rock-salt SrTe (Fm-3m) was studied in an optimally tuned hybrid (PBE-based), where its tuned share of exact exchange at short range equals 41.5 % and its spread of the Wannier function that it's tuned on equals 3.10 Å².
Within r2SCAN, CaAg (Cmcm, orthorhombic) is found to have a phonon-limited resistivity at 300 K along the best direction of 7.42 μΩ cm, a ratio of the highest to the lowest resistivity by direction of 2.03, a phonon-limited resistivity at 77 K by Ziman's formula in r2SCAN of 2.19 μΩ cm, a rise of the phonon-limited resistivity with temperature at 300 K in r2SCAN of 0.35 % per K, a Drude lifetime of the electrons at 300 K in r2SCAN of 17.5 fs and a plasma energy in r2SCAN of 5.06 eV.
Within PBEsol, Reuss's bound at 300 K, ZrRhBi (F-43m) is found to have a Reuss bulk modulus at 300 K by PBEsol of 133 GPa.
Within r2SCAN, for the best-conducting or the mean polarisation, MgPt4In4 (R-3m, rhombohedral) is found to have an energy of the lowest plasmon for the best-conducting or the mean polarisation of 11.98 eV.
KIrTe2 (R-3m) (element: Te) was studied in r2SCAN+rVV10, harmonic, where its root-mean-square displacement of Te along one axis at 298 K by r2SCAN with dispersion forces equals 0.087 Å.
Within the Bethe-Salpeter equation (on r2SCAN's bands), BPO3F2 (Cc) (gap: G0W0) is found to have a binding energy of the lowest singlet exciton by the Bethe-Salpeter equation of 1.559 eV, a height of the first bright exciton above the lowest singlet of 502 meV, a separation of the lowest singlet from the first that isn't dark of 0.000 meV, a total oscillator strength of the first bright exciton of 0.11 per nm³, a best-polarised oscillator strength of the first bright exciton of 0.3 per nm³ and a height of the lowest singlet exciton above the lowest triplet of 418.7 meV.
Within r2SCAN, of the electrons alone, at long wavelengths, BaHPO3 (R3m) is found to have a birefringence of 0.034 and a refractive index of 1.696.
Within r2SCAN, at 300 K with vibrations, Be2SiS4 (I-42m) is found to have a volume at 300 K with vibrations by r2SCAN of 17.29 Å³ per atom.